crystal  symmetry  case  method  remark  result
transfer of one hydrogen atom from Rh(CH<sub>2</sub>CHCH<sub>2</sub>)(CO)<sub>2</sub>* to the surface, leaving Rh(CH<sub>2</sub>CHCH)(CO)<sub>2</sub>*, on Al/Rh-terminated RhAl(110) with Rh preadsorbed at an areal density of 15.8 nm⁻²  -  supercell area of 1.01 nm²  harmonic transition-state theory on RPBE//rev-vdW-DF2  it may split as it lands; may be too fast, as any rise to the separated fragments isn't counted  log10 of the forward rate constant in s⁻¹ (200 °C) 9.3; log10 of the forward rate constant in s⁻¹ (300 °C) 9.9; log10 of the forward rate constant in s⁻¹ (400 °C) 10.4
tetragonal (P42/nmc) Hf0.5Zr0.5O2 with Mg on 3.12% of the cation sites and Ta on 6.25% of the cation sites  -  stress-free, one quasi-random Zr15Hf14Ta2MgO64 cell  GGA-PBEsol  not checked against measurements; the tetragonal cell is distorted, and is tetragonal only on average  theoretical band gap (counting any defect levels) 3.85 eV
rutile SnO2  P42/mnm  In on Sn's site next to N on O's site, charge +3, spin 1/2, about C1 symmetry, nucleus: Sn with 6 O at 2.02 to 2.24 Å, 3.1 Å from the atom with the most spin  PBEsol on HSE06 geometries  -  net spin on the atom (in its Voronoi cell) 0.011 electrons
gas-phase protolysis Cu(hfac)(vtms) + CH3OH → Cu(CH3O)(vtms) + Hhfac  -  Hhfac: hexafluoroacetylacetone (enol), hfac: hexafluoroacetylacetonate, vtms: vinyltrimethylsilane, SiC5H12  r2SCAN-D4//ωB97X-D3(BJ)  the same calculation in ωB97M-V missed its lab check on transition metals' reaction enthalpies  reaction enthalpy at 298 K 138.6 kJ/mol
hydroxylated (-111) surface of monoclinic ZrO<sub>2</sub> with 4.5 bridging OH groups per nm²  -  Cl atom (bonded to Cl, and to Zr of the surface; accepting an H bond from O) of intact adsorbed Cl2, areal coverage of 0.75 per square nanometer  HSE06 ΔSCF on r2SCAN+rVV10 geometries  not checked against measurements; at best metastable, as a reacted form is lower; a bond of the surface opens; less sure, as electrons probably drifted into a level that the hole pulls down  core-level Cl 2p3/2 binding-energy shift (relative to Cl bonded to Cl in gaseous Cl2) -4.54 eV
three-reactant thermal ALD of tungsten on the W(110) facet, with a W(C<sub>6</sub>H<sub>6</sub>)<sub>2</sub> dose, then an O<sub>2</sub> dose, then a H<sub>2</sub> dose  -  doses: 10 Pa for 2 s then 100 Pa for 10 s then 100 Pa for 10 s, with 5 s purges  a mean-field microkinetic model on RPBE//rev-vdW-DF2 (worse than guessing on published processes)  this model missed its lab check; the model has no sink for the precursor's carbon, so any that stays limits growth; saturation is unsure, as dense layers rebuild the surface; no growth of W, with solid WO3 favoured; that may be false, as this functional puts deposition too far uphill  net W growth per cycle (100 °C) 0.00 atoms/nm²
amorphous In-Zn oxide (In:Zn = 5:1)  -  O atom (bonded to 4 In at 2.17 to 2.23 Å), defect-free, quenched sample 3  r2SCAN with semicore states  such values missed their lab check; a learned potential made the glass  quadrupole coupling C_Q of ¹⁷O 1.47 MHz
Ni(CH<sub>2</sub>CHCH<sub>2</sub>)<sub>2</sub> on the Ni/Si-terminated NiSi(010) surface (b < a < c setting)  -  -  RPBE//rev-vdW-DF2  the same calculation in rev-vdW-DF2 missed its lab check on binding energies; some starts fell apart, so it may be short-lived  harmonic free energy of adsorption at 10 Pa (200 °C) -0.21 eV; harmonic free energy of adsorption at 10 Pa (300 °C) 0.09 eV; harmonic free energy of adsorption at 10 Pa (400 °C) 0.40 eV